Simulation summary

According to HSE06 on r²SCAN geometries, a Ga atom (neighbours O at 1.79, 1.89 and 1.90 Å; nearest metal Ga at 2.98 Å; 1.7 Å from the defect) with the most spin in its sphere at an O vacancy (charge +1; the missing O was bonded to 1 In, 1 Ga and 2 Zn; nearest metals Ga at 1.7 Å, In at 2.4 Å, Zn at 2.4 Å, Zn at 2.9 Å and Zn at 3.4 Å) in amorphous InGaZnO4 (cooled at 270 K/ps) (remark: not checked against measurements; a learned potential made the glass; the structure isn't a minimum in HSE06; this method's Ga and In couplings were 30 to 70% too small in two measured radicals; the isotropic part lacks core polarization; this form is never the stable one in HSE06) has an isotropic ⁶⁹Ga hyperfine coupling of 1501 MHz, a principal ⁶⁹Ga hyperfine value (smallest in size) of 1434 MHz, a principal ⁶⁹Ga hyperfine value (middle in size) of 1440 MHz and a principal ⁶⁹Ga hyperfine value (largest in size) of 1627 MHz.
At the ωB97M-V with measured sublimation enthalpies level, the reaction Mo((CH3)3CN)2(N(CH3)2)2(g) → Mo(s) + 2 CH3C(CH2)CH3(g) + 4 HCN(g) + 5 H2(g) (remark: this method missed its lab check) shows a reaction enthalpy at 298 K of 5.78 eV.
According to HSE06 hybrid DFT, the $\mathrm{P_{O}}$ defect in alpha-quartz SiO$_{2}$ in P3$_{2}$21 (spin state with total moment 0 μB for defect charge +5 and 1 μB for defect charge +4) (remark: it has rearranged away from the named sites; an unsure charge correction; such energies were too low in their lab check) has a vertical emission energy if radiative (electron capture at charge +5) of 3.55 eV and a vertical photoionization energy (hole release from charge +5) of 4.27 eV.
At the transition-state theory on ωB97M-V//r²SCAN+rVV10 level, hexamethyldisilazane adsorbed on amorphous HfO$_{2}$ with 6.7×10¹⁴ OH/cm² (1.19 nm² supercell, gas pressure 10 Pa) (remark: not checked against measurements; one patch of a glass that a learned potential made) shows a log10 of the equilibrium fractional coverage by the intact molecule, ignoring reactions (250 °C) of -4.7.
At the transition-state theory on r²SCAN+rVV10 level, bis(ethylcyclopentadienyl)ruthenium adsorbed on a full inhibitor layer of hexafluoroacetylacetone (enol) (bound by Hhfac → C5HO2F6* + ½ H2; 2.5 per nm²), less one molecule per cell, on clean Ru(0001) surface (1.57 nm² supercell, gas pressure 10 Pa) (remark: not checked against measurements; with estimated vibrations) shows a log10 of the equilibrium fractional coverage by the intact molecule, ignoring reactions (250 °C) of 0.0.
At the RPBE//rev-vdW-DF2 level, CO-covered Si-terminated CoSi$_{2}$(111) (slab area 1.12 × 10⁻¹⁴ cm² per cell) (remark: not checked against measurements; at best metastable in rev-vdW-DF2; a forced packing, past saturation) shows a mean adsorption energy per adsorbate (negative if bound) (13.5 per nm²) of -0.01 eV.